{"compound": "SrMg2P2O8", "space_group": "P-3", "system": "(10-11) surface, 11.8 Å film", "method": "DFT-PBEsol", "calculated smallest direct gap [eV]": 4.338}
{"compound": "CsInBr₃", "space_group": "P1̄", "method": "HISS", "calculated smallest direct gap [eV]": 4.127}
{"compound": "ScBiS₃", "space_group": "P2₁/m", "method": "DFT-PBEsol", "calculated smallest direct gap [eV]": 1.176}
{"compound": "CdZn3Te4", "space_group": "Cm", "method": "r²SCAN+D4", "calculated smallest direct gap [eV]": 1.446}